Simulation summary

Q: What does HSE06 hybrid DFT give for Hf3S5Te (space group P3m1) (remark: doubtful: it includes the strain energy of another functional's geometry)?
A: The formation energy is -1.60 eV per atom.

Q: What does r2SCAN+D3(BJ) give for TiSn2Se5S (space group Cm)?
A: The formation energy is -0.71 eV per atom.

Task: estimate the AM05 result for Ni3C (nickel carbide) (space group R-3c) (remark: doubtful: it includes the strain energy of another functional's geometry).
Answer: formation energy 0.01 eV per atom
When Ni3C (hexagonal, R-3c) is measured, the formation enthalpy is 36 kJ/mol (298 K).

Task: estimate the HSE06 hybrid DFT result for Y4Pd2ZnGa (space group R-3m).
Answer: formation energy -0.77 eV per atom

Q: What does HSE06 hybrid DFT give for Y4IrNi3 intermetallic (space group I4/mmm)?
A: The formation energy is -0.53 eV per atom.

Q: What does DFT-LDA give for MoHf2Se3Te3 (space group P3m1) (remark: doubtful: it includes the strain energy of another functional's geometry)?
A: The formation energy is -0.75 eV per atom.

Task: estimate the DFT-LDA result for Ca4AsS2Cl (space group I4/mmm) (remark: doubtful: it includes the strain energy of another functional's geometry).
Answer: formation energy -2.06 eV per atom

Task: estimate the r2SCAN meta-GGA result for Cd5Sn3 intermetallic (space group P4/mmm).
Answer: formation energy 0.12 eV per atom

Q: What does BLYP give for Ni4CuAl3 (space group P4/mmm) (remark: doubtful: it includes the strain energy of another functional's geometry)?
A: The formation energy is -0.48 eV per atom.

Q: What does r2SCAN meta-GGA give for NaScTe2 (space group R-3m)?
A: The formation energy is -1.42 eV per atom.

Task: estimate the HSE06 hybrid DFT result for MgSnBr6 (space group P312).
Answer: formation energy -1.00 eV per atom

Task: estimate the MACE-MPA-0 (machine-learned potential) result for Cs2CuSbCl6 (space group Fm-3m).
Answer: formation energy -1.38 eV per atom